Calculated properties

Q: What does HISS give for the (001) surface of Au6 Cu1 In2 [P4_2/mnm, #136] (4.0 Å thick film) (remark: doubtful)?
A: The workfunction is 3.99 eV.

Q: What does SOGGA give for the (100) surface of Rh2Ge [Pnma] (10.8 Å film)?
A: The workfunction is 4.56 eV.

Task: estimate the PBEsol result for the (11-20) surface of C1 Ge3 Sn2 [P3m1, #156] (7.9 Å thick film).
Answer: workfunction 4.34 eV

Task: estimate the LDA result for a (001) slab of Mo1 Ta3 (t_film ≈ 11 Å, surface ∥ parent {332}_cubic).
Answer: workfunction 4.21 eV

Task: estimate the PBEsol result for the (101) surface of Co1 Sn1 Ti4 [P4/mcc, #124] (4.0 Å thick film).
Answer: workfunction 4.25 eV

Task: estimate the PBEsol result for the (010) surface of CrRu5 [Cm] (8.0 Å film).
Answer: workfunction 4.45 eV

Q: What does r2SCAN+SOC give for the (001) surface of ScNbGe [I4/mmm] (14.8 Å film)?
A: The workfunction is 2.88 eV.

Q: What does r2SCAN give for the (001) surface of Ba1 In6 Pt4 [I-42m, #121] (5.0 Å thick film)?
A: The workfunction is 4.11 eV.